DFT results

Crystal  Space group  System  Method  Mean distance to the nearest neighbour [Å]  Mean distance from the Cu site to its 4 nearest neighbours [Å]
Sr2CuO3  Immm, #71  lattice fixed to that of Sr2PdO3  PBE  2.186  1.998